Q: What does LDA give for the (110) Ta2Sc6C7 surface [Fm-3m]?
A: The surface formation energy is 2.21 J/m².

Task: estimate the r2SCAN+D4 result for the (101) GaTeI surface [P21/c].
Answer: surface formation energy 0.20 J/m²

Q: What does r2SCAN give for the (112) surface of Cs2Pt(CN)4 [I4/mcm]?
A: The surface formation energy is 0.12 J/m².

Q: What does r2SCAN give for the (310) surface of Rb3VO4 [Pnma]?
A: The surface formation energy is 0.37 J/m².

Task: estimate the r2SCAN result for the (30-31) surface of HfNi6Si4 [P-6m2] (no spin).
Answer: surface formation energy 1.99 J/m²

Q: What does r2SCAN give for the (210) W4TiHf surface [F-43m]?
A: The surface formation energy is 3.31 J/m².

Q: What does r2SCAN give for the (001) Nb2Sr3O7 surface [I4/mmm]?
A: The surface formation energy is 0.85 J/m².

Task: estimate the r2SCAN result for the (110) surface of cubic HfO2 [Fm-3m] (remark: perhaps lowered by a distortion).
Answer: surface formation energy 1.38 J/m²